Calculated properties

- m-ZrO2, Cl–Mg complex (Cl_{O}–Mg_{Zr}), charge 0, spin 1/2, on the O site with 3 Zr at a mean 2.09 Å, about C1 symmetry, nucleus: Zr with 6 O at 2.05 to 2.25 Å and 1 Cl at 2.67 Å, 5.1 Å from the atom with the most spin: PBEsol on HSE06 geometries (remark: this charge is never the stable one; the isotropic part is numerically unsure by about 3 MHz; the isotropic part lacks core polarization) ⁹¹Zr Fermi contact term A_iso -1.14 MHz